Simulation summary

Q: What does harmonic transition-state theory on rev-vdW-DF2 give for the reaction TiCpCl3* → TiCpCl2* + Cl* on Si-terminated C54-TiSi2(111) precovered with 5.1 I per nm² (slab cell with a surface area of 1.36 nm²) (remark: this method missed its lab check on clean surfaces' barriers; may be too fast, as any rise to the separated fragments isn't counted)?
A: The 200 °C forward rate constant, log10(k/s⁻¹) is 5.7, the 300 °C forward rate constant, log10(k/s⁻¹) is 6.8 and the 400 °C forward rate constant, log10(k/s⁻¹) is 7.5.